First-principles data

r2SCAN-D4/SMD//B3LYP-D4 with no outer waters gives the aqueous conversion of [In(CH5N)(H2O)5]³⁺ (octahedral, singlet, ligand bound by 1 amine N) to [In(CH5N)(H2O)6]³⁺ (pentagonal bipyramidal, singlet, ligand bound by 1 amine N) (balanced by liquid water; ligand, in any protonation state: methylamine) (remark: not checked against measurements) a ΔG⦵ at 25 °C of 9.0 kJ mol⁻¹.
HSE06 on r2SCAN geometries predicts that an O atom (bonded to 1 Ga and 3 Zn; 2.69 Å from the defect) at an O vacancy holding one H (charge +1; as H on metal; the missing O was bonded to 1 In, 2 Ga and 1 Zn; nearest metals Ga at 1.8 Å, Zn at 1.9 Å, In at 2.6 Å, Ga at 2.9 Å and Ga at 3.3 Å) in a-In–Ga–Zn–O with cation ratio In:Ga:Zn = 1:3:6 (remark: such values missed their lab check; a learned potential made the glass; includes a lasting rearrangement of the glass) has a NQCC C_Q for ¹⁷O of -2.72 MHz.
HSE06 + Boltzmann transport with a constant mean free path predicts that ScRh3B [Pm-3m] (r2SCAN structure) (remark: the same calculation in r2SCAN missed its lab check) has a n_H(295 K) from the magnitude of the mean Hall coefficient of 8.11 ×10²² cm⁻³ and a Hall mobility per nanometre of carrier mean free path (T = 295 K) of 0.548 cm² V⁻¹ s⁻¹.
PBEsol ΔSCF on r2SCAN+rVV10 geometries gives a C atom (in CH2; bonded to 2 H, and to 3 Mo of the surface) of the adsorbed product of the step Me* → CH2* + H* (earlier: Me is adsorbed alone) on adsorbate-free Mo (110) facet (coverage 0.89 × 10¹⁴ cm⁻²) (remark: not checked against measurements; the product may have lower forms) a carbon 1s core-electron binding energy shift (ΔCEBE) from C bonded to 4 H in gaseous CH4, after addition of the work function of the surface without adsorbate of -2.53 eV.
r2SCAN+rVV10 predicts that tetragonal (P42/nmc) ZrO2 with Se on 1.56% of the anion sites (Zr32O63Se supercell, cell shape and volume relaxed to zero stress) (remark: the tetragonal cell is distorted, and is tetragonal only on average; the cell is held, and may deform if free) has an effective frequency of the polar phonons of 113 cm⁻¹.
r2SCAN meta-GGA gives a Zn atom (bonded to 4 O; to 5 O without the defect; 1.90 Å from the defect) at an O vacancy (charge 0; the missing O was bonded to 1 In and 3 Zn; nearest metals Zn at 1.7 Å, Zn at 1.9 Å, In at 2.0 Å, Zn at 2.5 Å and Ga at 3.5 Å) in InGaZnO4 in the amorphous phase (remark: not checked against measurements; a learned potential made the glass; it may ionize in a larger cell; with the core hole its sign may differ) a Zn 1s binding energy shift without final-state effects, relative to the Zn average in the defect-free film of 0.31 eV and an initial-state Zn 1s core-level binding energy shift relative to the same atom in the defect-free structure of 0.85 eV.
rev-vdW-DF2 predicts that SiClF3_ads → SiF3_ads + Cl_ads on silicon-terminated Mo3Si(110) (remark: this method missed its lab check) has a forward activation barrier from the adsorbed reactant of 0.33 eV and an E_TS relative to the gas-phase reactant of 0.06 eV.
B2GP-PLYP-D3(BJ)//ωB97X-D3(BJ) gives gaseous InMeF (name: fluoro(methyl)indium) (remark: not checked against measurements) an IE_v of 8.18 eV, an AIE of 7.18 eV, an E(neutral) − E(anion) with both at the neutral equilibrium geometry of 1.56 eV, an adiabatic EA of 1.89 eV and a vertical electron detachment energy of the anion of 2.05 eV.
harmonic transition-state theory on r2SCAN+rVV10//rev-vdW-DF2 gives the surface reaction Si3H8(a) → SiH3SiH2(a) + SiH3(a) over Si-terminated IrSi(011) (axes b < a < c) (remark: the same calculation in rev-vdW-DF2 missed its lab check on barriers; it probably has a faster way to split; only an estimate, as no saddle converged) a log10 k_fwd (s⁻¹) at 200 °C of 13.0, a log10 k_fwd (s⁻¹) at 300 °C of 13.0, a log10 k_fwd (s⁻¹) at 400 °C of 12.7 and a log10 of the fraction of gas-phase collisions with the surface that lead to reaction at 300 °C of 0.0.
r2SCAN-D4//PBE0-D3(BJ) predicts that the gas-phase reaction BMe2(nBu) → BHMe2 + C4H8 (C4H8: 1-butene) (remark: not checked against measurements) has a molar enthalpy of reaction, Δ_rH_m, at 298 K of 132.2 kJ mol⁻¹.
B2GP-PLYP-D3(BJ)//ωB97X-D3(BJ) predicts that gaseous MnH(CO)5 (name: pentacarbonylhydridomanganese) (remark: not checked against measurements; the double hybrid and the other functionals disagree) has an IE_v of 9.77 eV and an AIE of 9.61 eV.
GGA-PBEsol predicts that Ta at the Σ11 (113)[1-10] symmetric tilt grain boundary in fcc Ir (one solute atom per 0.86 nm²) (remark: only its sign in r2SCAN was checked against measurements) has a Rice-Wang ΔW_sep per solute, most favorable free-surface site on either side of the fracture (< 0 embrittling) of 0.06 eV.
binary-encounter-Bethe (BEB) theory on Hartree-Fock orbitals with an ωB97M-V threshold predicts that gaseous IrCp(NMe3) (name: (cyclopentadienyl)(trimethylamine)iridium) (remark: not checked against measurements; Hartree-Fock's electronic state may differ from DFT's) has a maximum total electron ionization cross section σ_max of 29.8 Å² and an electron energy E_max at peak ionization cross section of 72 eV.
r2SCAN+rVV10 gives antipolar orthorhombic Pbca HfO2 with a magnesium cation fraction of 3.12% and a compensating oxygen-vacancy concentration of 1.56% of O sites (epitaxial constraint: polar phase (001), biaxial strain -3%, orientation of lowest energy for this phase, 1 SQS, Hf31MgO63) a mean Bader charge on Mg atoms of 1.77 e, a mean Bader charge on Hf atoms of 2.72 e and a mean Bader charge on O atoms of -1.37 e.
rev-vdW-DF2 on r2SCAN+rVV10 geometries predicts that one triplet O2 molecule in a-SiOCN (11 at.% H, Si40O40N18C10H14 supercell) (at the bottleneck of a single glass model, ring made of 10 Si, 4 C and 6 O, centered 1.34 Å from the nearest atom of the undeformed glass, closest gas–glass pair O–H at 2.14 Å) (remark: not checked against measurements; the glass is a bond-switching model; the search can miss sites where the gas takes an electron or reacts; the barrier is only a lower bound for its path) has an E_a for permeation (highest transition state on the easiest route through the glass vs. the free gas) of 0.57 eV and an energy barrier for diffusion along the easiest path through the glass (highest point minus lowest-energy site) of 0.87 eV.
B2GP-PLYP-D3(BJ)//ωB97X-D3(BJ) predicts that the gas-phase ion-pair formation e⁻ + GaH3(py) → GaH3⁻ + pyridine⁺ + e⁻ (py: pyridine) (remark: not checked against measurements) has a thermochemical reaction threshold ΔE(0 K) of 9.91 eV.
optB86b-vdW on r2SCAN geometries predicts that cobalt diffusion via vacancies in hexagonal MoP [P-6m2] (substitutional on the P site, paired with V_P) has a magnetic moment of the cobalt atom in the minimum-energy configuration of 0.85 μB.
HSE06 on r2SCAN geometries gives a Ga atom (neighbours O at 1.81, 1.81, 1.85 and 1.91 Å; nearest metal Ga at 2.96 Å; 4.61 Å from the defect) at an O vacancy (charge +1; the missing O was bonded to 1 Ga and 2 Zn; nearest metals Ga at 1.6 Å, Zn at 1.6 Å, Zn at 2.5 Å, Ga at 3.3 Å and Ga at 3.3 Å) in amorphous GaZnO_x (Ga/Zn = 1/1) (remark: a learned potential made the glass; this form is never the stable one in HSE06) a s-channel spin population in the atom's projector augmented-wave sphere of 0.003 electrons, an α minus β p-electron population in the atom's PAW sphere of 0.005 electrons and an on-site d spin population (PAW sphere) of 0.002 electrons.
HSE06 ΔSCF on r2SCAN+rVV10 geometries predicts that a surface N atom (bonded to N and 2 Si; 1.9 Å below the adsorbate-free surface's top heavy atom) beside adsorbed atomic O on bare β-Si3N4(0001) (coverage 0.67 per nm²) (remark: its lab check passed, but had no case like this; the surface is metastable, as it has a lower form; a bond of the surface opens) has a binding energy E_b of the nitrogen 1s level with respect to the vacuum level of the surface without adsorbates (calibrated to one measured line) of 403.60 eV and a N 1s BE shift from the substrate signal of 0.94 eV.
a collision-limit estimate on ωB97M-V//PBE0-D3(BJ) predicts that the gas-phase reaction Ga(mmp)3 → Ga(mmp)2 + mmp (mmp: 1-methoxy-2-methyl-2-propoxo) (remark: not checked against measurements) has a log10 k_∞ (s⁻¹), upper bound, 200 °C of -23.3, a log10 k_∞ (s⁻¹), upper bound, 300 °C of -15.5 and a log10 k_∞ (s⁻¹), upper bound, 400 °C of -9.9.
binary-encounter-Bethe (BEB) theory on Hartree-Fock orbitals with an ωB97M-V threshold gives gaseous dmae (name: 2-dimethylaminoethoxyl radical) (remark: not checked against measurements) a σ_ion (total, electron impact, 70 eV) of 13.5 Å², a σ_ion (total, electron impact, 100 eV) of 13.4 Å², a σ_ion (total, electron impact, 200 eV) of 11.0 Å², a σ_ion (total, electron impact, 500 eV) of 6.57 Å² and a σ_ion (total, electron impact, 1000 eV) of 4.01 Å².
rev-vdW-DF2 gives adsorbed layer of Cl atoms on Al-terminated Al3Ta(110) (supercell area of 1.4 nm²) (remark: not checked against measurements; the surface itself rearranges; at best metastable in rev-vdW-DF2; lies above a mixture of thinner and denser layers in rev-vdW-DF2; may be far too high, as forms that rebuild the surface were set aside) a mean energy of formation per adsorbate from Cl2(g) at 10.8 per nm² of -1.95 eV and a mean energy of formation per adsorbate from Cl2(g) at 11.5 per nm² of -1.86 eV.
r2SCAN+rVV10 predicts that wurtzite Al0.67Sc0.33N alloyed with Y at 8.33% of the cation sites ((0001) film, in-plane biaxial strain 0%, a single quasi-random Al28Sc16Y4N48 configuration) (remark: not checked against measurements) has a lattice parameter a of 3.327 Å and a c-axis lattice constant of 5.022 Å.
ωB97M-V without VV10//ωB97X-D3(BJ) gives gaseous SnMe3(NEt2) (name: (diethylamido)trimethyltin) a dipole moment of 0.59 D.
r2SCAN meta-GGA predicts that a Zn atom (bonded to 4 O; to 5 O without the defect; 3.31 Å from the defect) at an O vacancy (charge +2; the missing O was bonded to 1 In, 1 Ga and 2 Zn; nearest metals Ga at 2.0 Å, Zn at 2.1 Å, Zn at 2.6 Å, In at 2.7 Å and Zn at 3.2 Å) in a-In–Ga–Zn–O with cation ratio In:Ga:Zn = 1:1:4 (remark: such values missed their lab check; a learned potential made the glass; includes a lasting rearrangement of the glass) has a C_Q(⁶⁷Zn) of 29.9 MHz and an electric-field-gradient (EFG) asymmetry η of 0.67.
B2GP-PLYP-D3(BJ)//ωB97X-D3(BJ) gives the gas-phase dissociative ionization e⁻ + Nb(NtBu)(NEt2)3 → Nb(NEt2)3⁺ (rearranged) + NtBu + 2 e⁻ (remark: not checked against measurements) a thermochemical reaction threshold ΔE(0 K) of 10.78 eV.
ωB97M-V//PBE0-D3(BJ) predicts that the gas-phase reaction SiCl4 + H2S → SiCl3(SH) + HCl (remark: not checked against measurements; the barrier from the reactants' complex may be much higher) has a one-step enthalpic barrier at 298 K, measured from the isolated reactants of 161.9 kJ mol⁻¹, a single-step Gibbs energy of the transition state relative to separated reactants at 298 K and 1 bar of 202 kJ mol⁻¹, a single-step Gibbs energy of the transition state relative to separated reactants at 500 K and 1 bar of 230 kJ mol⁻¹ and a single-step Gibbs energy of the transition state relative to separated reactants at 700 K and 1 bar of 258 kJ mol⁻¹.
r2SCAN+rVV10 gives the reaction [C4H7O]* + Mo(PhEt)2 → [C4H7O]Mo(PhEt)* + PhEt (Mo(PhEt)2 = bis(ethylbenzene)molybdenum) at a full inhibitor layer of butanal (bound by butanal → C4H7O* + ½ H2; 4.0 per nm²) on bare (110) face of tungsten (surface cell area 1.48 nm²) (remark: not checked against measurements; a structure isn't fully relaxed; from a constrained structure, not a true saddle) an apparent barrier (transition state vs. separated reactants) of 1.35 eV and an activation energy E_a referenced to the adsorbed state of 2.16 eV.
B2GP-PLYP-D3(BJ)//ωB97X-D3(BJ) gives the gas-phase dissociative ionization e⁻ + SnMe3(NC4H8) → SnMe3⁺ + NC4H8 + 2 e⁻ (ligand: pyrrolidino) (remark: not checked against measurements) a thermochemical reaction threshold ΔE(0 K) of 9.04 eV.
HSE06 hybrid DFT predicts that a C_O center in baddeleyite-type HfO2 (O site with 3 Hf ligands, mean bond length 2.08 Å, net spin moment 0 μB when the charge is +4 and 1 μB when it is +3, metastable geometry at charge +4) (remark: it has rearranged away from the named sites) has a ΔQ (+4/+3) of 3.01 amu^½ Å and a largest single-atom relaxation between charge states +4 and +3 of 0.20 Å.
r2SCAN+rVV10//rev-vdW-DF2 predicts that Al(N(CH3)2)(CH3)2 adsorbed on Al/Sc-terminated Al3Sc(111) (remark: the same calculation in rev-vdW-DF2 missed its lab check on binding energies) has a harmonic-oscillator adsorption free energy at 10 Pa, 200 °C of -0.25 eV, a harmonic-oscillator adsorption free energy at 10 Pa, 300 °C of 0.06 eV and a harmonic-oscillator adsorption free energy at 10 Pa, 400 °C of 0.36 eV.
r2SCAN meta-GGA predicts that an O atom (bonded to 3 In and 1 Zn; 3.83 Å from the defect) at interstitial H (charge +1; as a hydroxyl; nearest metals In at 2.6 Å, In at 2.6 Å, In at 2.7 Å, In at 3.1 Å and In at 3.3 Å) in a-In–Ga–Zn–O with cation ratio In:Ga:Zn = 3:1:2 (remark: such values missed their lab check; a learned potential made the glass; the sign means little, as η is near 1) has a NQCC C_Q for ¹⁷O of 1.34 MHz and an electric-field-gradient (EFG) asymmetry η of 0.94.